DFT results

According to r²SCAN, orthorhombic ferrous disulfide (+2% (001) biaxial strain) has a hole conductivity effective mass (directional harmonic mean) of 0.806 m0, an energy relative to the unstrained structure of 11.52 meV atom⁻¹ and a mean in-plane stress σ_∥ (positive = tensile) of 6.781 GPa.
At the RPBE level, PbCd2S3 (space group Cc, No. 9) shows a hole conductivity effective mass (directional harmonic mean) of 1.057 m0.
According to LDA, LaYAl2O6 (space group I-42m, No. 121) (remark: doubtful) has a hole conductivity effective mass (directional harmonic mean) of 1.120 m0.
According to r²SCAN, ordered Zr0.75Ti0.25O2 (space group I-42m, No. 121) (+1.5% (001) biaxial strain) (remark: doubtful) has a hole conductivity effective mass (directional harmonic mean) of 1.749 m0.
At the GGA-PBE level, B2CSe (space group P3m1, No. 156) shows a hole conductivity effective mass (directional harmonic mean) of 0.358 m0.
At the GGA-PBEsol level, Ca6BiSbN2 (space group Fm-3m) shows a hole conductivity effective mass (directional harmonic mean) of 0.121 m0, a Voigt–Reuss–Hill shear modulus of 52.16 GPa, a Young's modulus (Voigt–Reuss–Hill average) of 121.6 GPa, a C11 of 130.1 GPa and a C12 of 25.92 GPa.
According to r²SCAN, an isolated sheet of SnScSbTe4 has a hole conductivity effective mass (directional harmonic mean) of 0.162 m0.
According to GGA-PBEsol, an isolated sheet of BiSBr (bismuth thiobromide) (biaxial in-plane strain ε = +1.5%) (remark: doubtful) has a hole conductivity effective mass (directional harmonic mean) of 0.275 m0.
According to WC, Sr2HfGeO6 (space group Fm-3m, No. 225) (remark: doubtful) has a hole conductivity effective mass (directional harmonic mean) of 1.189 m0.
According to r²SCAN, Pb4Se3Te (space group P4mm) has a hole conductivity effective mass (directional harmonic mean) of 0.169 m0.
At the LAK level, Ba3SrNb2O9 (space group P63/mmc) (at 6 GPa) shows a hole conductivity effective mass (directional harmonic mean) of 2.738 m0.
According to GGA-PBEsol, ZrPtS4 (space group P2/m, No. 10) has a hole conductivity effective mass (directional harmonic mean) of 0.504 m0.
According to GGA-PBE, MnMg2S3 (space group I-4m2, No. 119) (remark: doubtful) has a hole conductivity effective mass (directional harmonic mean) of 2.107 m0.
According to GGA-PBEsol, ScInO3 (space group R-3, No. 148) has a hole conductivity effective mass (directional harmonic mean) of 2.378 m0, a Voigt–Reuss–Hill shear modulus of 62.20 GPa, a Young's modulus (Voigt–Reuss–Hill average) of 162.4 GPa, a C11 of 272.3 GPa and a C12 of 123.6 GPa.
At the GGA-PBEsol level, CSiO4 (space group F-43m, No. 216) (remark: doubtful) shows a hole conductivity effective mass (directional harmonic mean) of 1.415 m0.
At the SCAN level, SrAl2ZrO6 (space group I-42m, No. 121) shows a hole conductivity effective mass (directional harmonic mean) of 1.006 m0.
At the RPBE level, Ba2LaNbO6 (space group C2/m, No. 12) (-1% (001) biaxial strain) (remark: doubtful) shows a hole conductivity effective mass (directional harmonic mean) of 3.810 m0.
At the LDA level, ScIn2GaO6 (space group R3, No. 146) (+1% (0001) biaxial strain) shows a hole conductivity effective mass (directional harmonic mean) of 1.624 m0, an energy relative to the unstrained structure of 2.673 meV atom⁻¹ and a mean in-plane stress σ_∥ (positive = tensile) of 3.656 GPa.
At the GGA-PBEsol level, TiO2 (titanium(IV) oxide) (space group Fd-3m, No. 227) (-1.2% (001) biaxial strain) (remark: doubtful) shows a hole conductivity effective mass (directional harmonic mean) of 1.270 m0. As measured, unstrained TiO2 (anatase, I41/amd) has a hole mass of 0.8 m_e.
At the LDA level, TlCdLaMoO6 (space group F-43m, No. 216) shows a hole conductivity effective mass (directional harmonic mean) of 1.216 m0.
At the GGA-PBE level, ZrSi2O6 (space group C222, No. 21) (uniaxially strained by +2% along [100], zero transverse strain) (remark: doubtful) shows a hole conductivity effective mass (directional harmonic mean) of 2.442 m0.
At the r²SCAN level, KMgNiO6I (space group P312, No. 149) (+2.4% (0001) biaxial strain) (remark: doubtful) shows a hole conductivity effective mass (directional harmonic mean) of 3.920 m0.
At the GGA-PBE level, an isolated sheet of SnSe2 (stannic selenide) shows a hole conductivity effective mass (directional harmonic mean) of 0.368 m0.
At the GGA-PBE level, FeInO3 (space group R32, No. 155) (remark: not the ground state; doubtful: the gap is so narrow that the bands may be inverted) shows a hole conductivity effective mass (directional harmonic mean) of 1.701 m0.